DFT results

With PBE+D3(BJ), we obtain for a two-dimensional crystal of HfSTe (space group P3m1, No. 156) (1L) a work function of 4.6 eV. Calculations on a two-dimensional crystal of FeOCl-type TiNI (1L) with PBE+D3(BJ) yield a work function of 5.3 eV. With PBE, we obtain for a two-dimensional crystal of Pb2Sn2Se5S (remark: doubtful) a work function of 5.9 eV. Calculations on the ScAgGe(10-10) surface (space group P-62m, No. 189) (film thickness 9.8 Å) with r2SCAN yield a work function of 4.2 eV. With PBEsol, we obtain for the (001) surface of Hf2TiN3 (space group Immm) (9.4 Å film) a work function of 3.5 eV. With PBEsol, we obtain for the hcp Ru(10-10) surface (film thickness 7.0 Å) a work function of 5.0 eV. As measured, it has a work function of 4.6 eV (single crystal, (10-10) face, recommended from several methods). Calculations on the Zr2Ir(101) surface (space group I4/mcm, No. 140) (film thickness 6.4 Å) with optB88-vdW yield a work function of 3.5 eV. With PBEsol, we obtain for the Ag3Al(100) surface (space group I4/mmm, No. 139) (film thickness 6.0 Å) (remark: doubtful: the k-mesh, or the interpolation on it, may be too coarse) a work function of 4.3 eV.